Computed values

Calculations on ferroelectric orthorhombic (Pca2_1) Hf$_{0.5}$Zr$_{0.5}$O$_2$(001) sandwiched between short-circuited Si-terminated CoSi$_2$(001) electrodes (8 cation planes thick, ordered alloy, fluorite-type CoSi2 strained to fit the film, abrupt single-domain model, polarization counted from cubic fluorite, with 1/2 F added for each outermost cation at its top interface, polarized toward the top interface) with LDA on r2SCAN+rVV10 geometries (remark: not checked against measurements; the electrode is strained by up to 5.1%; includes any change in the interface's reconstruction) yield an energy change from the stoichiometric interface (relative to F2 at 0 K, uncorrected) of -3.65 eV per F added.
Calculations on a wurtzite Al$_{0.67}$Sc$_{0.33}$N(0001) capacitor with short-circuited Pt(111) electrodes (8 cation planes thick, ordered alloy with zigzag chains of the rarer cation, fcc Pt strained to fit the film, single domain, with 1/3 F added for each outermost cation at its top interface, polarized toward the top interface) with spin-polarized r2SCAN+rVV10 on geometries relaxed without spin (remark: not checked against measurements; includes any change in the interface's reconstruction) yield an energy change from the stoichiometric interface (relative to F2 at 0 K, uncorrected) of -2.74 eV per F added.
Calculations on a shorted metal-ferroelectric-metal structure of Pca2_1 HfO$_2$(001) with Ti-terminated TiN(111) as top and bottom electrodes (8 cation planes thick, rock-salt TiN strained to fit the film, abrupt single-domain model, polarization counted from cubic fluorite, with 1/2 F added for each outermost cation at its top interface, polarized away from the top interface) with PBEsol with a finer k-mesh on r2SCAN+rVV10 geometries (remark: not checked against measurements; includes any change in the interface's reconstruction) yield an energy change from the stoichiometric interface (relative to F2 at 0 K, uncorrected) of -4.34 eV per F added.